r2SCAN, of the electrons alone, at long wavelengths gives B3 BeS a birefringence of 0.000 and a refractive index of 2.223.
Boltzmann equation in r2SCAN, with Mn's mass set to 300 predicts that rhombohedral Mn2CrSbO6 (R3, no. 146) (temperature: 300, mass of: Mn, mass: 300.0) (remark: without scattering by spins) has a mean lattice thermal conductivity at 300 K by the Boltzmann equation in r2SCAN, with one element's mass changed of 6.97 W/(m K), a lattice thermal conductivity in its best direction at 300 K by the Boltzmann equation in r2SCAN, with one element's mass changed of 7.53 W/(m K), a lattice thermal conductivity in its worst direction at 300 K by the Boltzmann equation in r2SCAN, with one element's mass changed of 5.87 W/(m K), a ratio of the best direction's lattice thermal conductivity to the worst's at 300 K by the Boltzmann equation in r2SCAN, with one element's mass changed of 1.28, a mean lattice thermal conductivity with one isotope of each element at 300 K by the Boltzmann equation in r2SCAN, with one element's mass changed of 6.99 W/(m K) and a lattice thermal conductivity along a at 300 K by the Boltzmann equation in r2SCAN, with one element's mass changed of 7.53 W/(m K).